Calculations on Ge7C (space group P-43m) with GFN1-xTB (tight binding) yield an electronic DOS in a window of about ±0.4 eV centered on the Fermi energy of 0.134 states/eV per atom, a shear modulus (VRH average) of 36.49 GPa, a modulus of elasticity (Hill average) of 95.61 GPa, a Γ-point frequency of the computational cell's topmost phonon branch of 310.9 cm-1, a mixing energy relative to C and Ge in the Fd-3m structure of 429.0 meV/atom and a Hill-averaged Poisson ratio of 0.310.

With DFT-r2SCAN, we obtain for a neutral Si vacancy (next to 4 Si, 6 Ti and 2 V) in Ti5V3Si8 (space group Cmmm) (32-atom cell) an electronic DOS in a window of about ±0.4 eV centered on the Fermi energy of 0.694 states/eV per atom.

Calculations on NbMo2WS3Se5 (space group Pm) with PBE+D3(BJ) (remark: doubtful) yield an electronic DOS in a window of about ±0.4 eV centered on the Fermi energy of 0.265 states/eV per atom.

With RPBE, we obtain for a Ge-on-Si substitution (Ge_Si) in Ba3Al2Si2 (space group Immm, No. 71) (doped with 10% germanium) an electronic DOS in a window of about ±0.4 eV centered on the Fermi energy of 0.490 states/eV per atom.

Calculations on B2 NiMn (space group Pm-3m) with DFT-r2SCAN yield an electronic DOS in a window of about ±0.4 eV centered on the Fermi energy of 0.439 states/eV per atom, an electron spin polarization in an energy window around EF of -28.64 % and a max. atomic spin moment ms of 3.830 Bohr magnetons.

With DFT-PBEsol, we obtain for a neutral Ti vacancy defect (Vac_Ti) in ordered Zr0.5Ti0.5N (space group R-3m, No. 166) (supercell size: 32 atoms) an electronic DOS in a window of about ±0.4 eV centered on the Fermi energy of 0.329 states/eV per atom.

With DFT-PBEsol, we obtain for body-centered cubic Mo an electronic DOS in a window of about ±0.4 eV centered on the Fermi energy of 0.672 states/eV per atom.

With DFT-r2SCAN, we obtain for a Bi-on-Ru substitution (Bi_Ru) in RuIrO4 (space group P-42_1m, No. 113) (1-in-4 replacement) an electronic DOS in a window of about ±0.4 eV centered on the Fermi energy of 0.503 states/eV per atom.

With DFT-r2SCAN, we obtain for ordered W0.5Mo0.5N (space group P-3m1, No. 164) an electronic DOS in a window of about ±0.4 eV centered on the Fermi energy of 0.439 states/eV per atom.

With optB88-vdW, we obtain for a neutral S vacancy defect (Vac_S) (next to 1 Mo and 2 Ti) in TiMo2ReS8 (space group Pmm2, No. 25) (supercell size: 24 atoms) an electronic DOS in a window of about ±0.4 eV centered on the Fermi energy of 0.381 states/eV per atom.

Calculations on an As-on-Si substitution (As_Si) in LaRuSi (space group P4/nmm, No. 129) (1-in-8 replacement) with DFT-PBE yield an electronic DOS in a window of about ±0.4 eV centered on the Fermi energy of 0.679 states/eV per atom.

With DFT (LDA), we obtain for a neutral Si vacancy defect (Vac_Si) in Hf2Si (space group I4/mcm, No. 140) (supercell size: 24 atoms) an electronic DOS in a window of about ±0.4 eV centered on the Fermi energy of 0.544 states/eV per atom.

Calculations on a neutral Zr vacancy defect (Vac_Zr) (site 1 of 2) in Zr3NbC4 (space group R-3m, No. 166) (supercell size: 32 atoms) with DFT-PBE yield an electronic DOS in a window of about ±0.4 eV centered on the Fermi energy of 0.283 states/eV per atom.

With DFT-PBEsol, we obtain for a neutral Cs vacancy in CsOs2O6 (space group I41/amd) (36-atom cell) (remark: doubtful: the average over energy may be far from the value at the Fermi level itself, and can even change the other way) an electronic DOS in a window of about ±0.4 eV centered on the Fermi energy of 0.602 states/eV per atom.

With DFT-PBE, we obtain for a neutral Ga-on-Se antisite (Ga_Se) (3-fold site) in GaTa4Se8 (space group F-43m, No. 216) (supercell size: 26 atoms) an electronic DOS in a window of about ±0.4 eV centered on the Fermi energy of 0.342 states/eV per atom.

With DFT-PBE, we obtain for a neutral Si interstitial (Si_i) in HfTaSi2 (space group R-3m, No. 166) (supercell size: 28 atoms) an electronic DOS in a window of about ±0.4 eV centered on the Fermi energy of 0.474 states/eV per atom.